r2SCAN+rVV10 gives a single cerium atom on the (111) face of silver an adatom–Ag bond length (shortest) at the lowest-barrier diffusion transition state of 2.88 Å, a saddle-point height over the outermost atom of the clean surface, lowest-energy hopping path of 2.30 Å, a Bader charge at the transition state for the most favourable hop of 1.34 e and an abs(ms) of the adatom from Hirshfeld partitioning, saddle point of the lowest-barrier hop of 1.75 Bohr magnetons.

GGA-PBEsol predicts that a single W adatom on one layer of pseudomorphic Ag on Pt(111) (remark: the added element's arrangement is assumed) has an adatom–Ag bond length (shortest) at the lowest-barrier diffusion transition state of 2.62 Å, a saddle-point height over the outermost atom of the clean surface, lowest-energy hopping path of 2.07 Å, a Bader charge at the transition state for the most favourable hop of 0.38 e and an abs(ms) of the adatom from Hirshfeld partitioning, saddle point of the lowest-barrier hop of 3.82 Bohr magnetons.

r2SCAN+rVV10 gives a single W adatom on one layer of pseudomorphic Ag on Ru(0001) (remark: the added element's arrangement is assumed) an adatom–Ag bond length (shortest) at the lowest-barrier diffusion transition state of 2.71 Å, a saddle-point height over the outermost atom of the clean surface, lowest-energy hopping path of 2.21 Å, a Bader charge at the transition state for the most favourable hop of 0.28 e and an abs(ms) of the adatom from Hirshfeld partitioning, saddle point of the lowest-barrier hop of 4.26 Bohr magnetons.

r2SCAN+rVV10 predicts that a single Ru adatom on one layer of pseudomorphic Ag on W(110) (remark: the clean slab's structure differs between functionals; the added element's arrangement is assumed) has an adatom–Ag bond length (shortest) at the lowest-barrier diffusion transition state of 2.60 Å, a saddle-point height over the outermost atom of the clean surface, lowest-energy hopping path of 2.02 Å, a Bader charge at the transition state for the most favourable hop of 0.12 e and an abs(ms) of the adatom from Hirshfeld partitioning, saddle point of the lowest-barrier hop of 2.76 Bohr magnetons.